crystal  symmetry  case  method  remark  result
zincblende AlP  F-43m, #216  [110], [001] shear strain component = +2.25%  DFT (PBEsol)  -  harmonic average of the effective mass of holes over crystal directions 0.363 m0; E_strain 1.918 meV/atom; τ 1.333 GPa
GeTi2O6  C222, #21  -  DFT (PBE)  doubtful  harmonic average of the effective mass of holes over crystal directions 2.339 m0
AuCu3O2 (gold copper oxide)  R-3m, #166  pressurized to 2.5 GPa  DFT (PBEsol)  -  harmonic average of the effective mass of holes over crystal directions 1.392 m0
Sc2GeSiO7  Cm, #8  -  r²SCAN+rVV10  doubtful  harmonic average of the effective mass of holes over crystal directions 2.974 m0
M'-TaLuO4  P2/c, #13  biaxially strained by +2% in the (001) plane  DFT (PBEsol)  doubtful  harmonic average of the effective mass of holes over crystal directions 1.904 m0
Cs2AgYCl6 (cesium silver yttrium chloride)  Fm-3m, #225  +1.5% uniaxial strain parallel to [001]  DFT (PBEsol)  -  harmonic average of the effective mass of holes over crystal directions 0.821 m0; E_strain 0.527 meV/atom; axial stress under uniaxial loading (tensile positive) 0.412 GPa
BAl5N5P  P3m1, #156  +2.4% uniaxial strain parallel to [0001]  DFT (PBEsol)  -  harmonic average of the effective mass of holes over crystal directions 0.392 m0
GeCP2H5I3  Amm2, #38  at the lattice parameters of SnCP2H5I3  PBE+D3(BJ)  -  harmonic average of the effective mass of holes over crystal directions 0.999 m0
HfGeO4  I4_1md, #109  -  optB86b-vdW  -  harmonic average of the effective mass of holes over crystal directions 1.780 m0
ZnMgFeH6 (zinc magnesium iron hydride)  F-43m, #216  -  DFT (PBEsol)  doubtful  harmonic average of the effective mass of holes over crystal directions 8.066 m0
ZrGeSi2O8  P2/m  -  r2SCAN meta-GGA  -  harmonic average of the effective mass of holes over crystal directions 1.581 m0
Ge4S2SeTe  Pm  -  r2SCAN meta-GGA  -  harmonic average of the effective mass of holes over crystal directions 0.279 m0